First-principles data

At the DFT (r2SCAN) level, KAlS2 (Pna21) shows a mass per unit volume of 2.13 g/cm3, a formation energy ΔE$_{cp}$ relative to the most competing phases of 68 meV per atom and an energy of cohesion of 4.05 eV atom⁻¹.
According to r²SCAN+rVV10, GaInZn$_{4}$O$_{7}$ (P6$_{3}$/mmc, hexagonal) has a mass per unit volume of 6.11 g/cm3, a formation energy ΔE$_{cp}$ relative to the most competing phases of 15 meV per atom and an energy of cohesion of 4.30 eV atom⁻¹.
According to DFT (r2SCAN), WSc$_{2}$C$_{2}$N (P6$_{3}$/mmc, hexagonal) has a mass per unit volume of 7.74 g/cm3, an energy of cohesion of 7.03 eV atom⁻¹ and a density of states at the Fermi level of 0.54 per eV per atom.
According to r²SCAN+rVV10, SnTl$_{2}$Cl$_{6}$ (Fm-3m, cubic) has a mass per unit volume of 5.11 g/cm3, a formation energy ΔE$_{cp}$ relative to the most competing phases of -81 meV per atom and an energy of cohesion of 3.09 eV atom⁻¹.
According to DFT (r2SCAN), ilmenite NbLiO$_{3}$ has a mass per unit volume of 4.41 g/cm3 and an energy of cohesion of 6.07 eV atom⁻¹. Experimentally, NbLiO3 (R3c) has a density of 4700 kg/m³ (single crystal, trigonal 3m).
At the r²SCAN+rVV10 level, Lu2AgCuTe4 (P-4) shows a mass per unit volume of 7.84 g/cm3, a formation energy ΔE$_{cp}$ relative to the most competing phases of 40 meV per atom and an energy of cohesion of 4.27 eV atom⁻¹.
At the DFT (r2SCAN) level, LaNi2Sb2 (I4/mmm) shows a mass per unit volume of 8.04 g/cm3, a formation energy ΔE$_{cp}$ relative to the most competing phases of 44 meV per atom, an energy of cohesion of 4.34 eV atom⁻¹ and a density of states at the Fermi level of 0.40 per eV per atom.
At the r²SCAN+rVV10 level, CdI2-type MgI$_{2}$ (P-3m1, trigonal) shows a mass per unit volume of 4.49 g/cm3, a formation energy ΔE$_{cp}$ relative to the most competing phases of -654 meV per atom and an energy of cohesion of 2.80 eV atom⁻¹. When MgI2 (P-3m1) is measured, the density is 4.43 g/cm³ (hexagonal) and the cohesive energy is 2.52 eV per atom (heats of formation).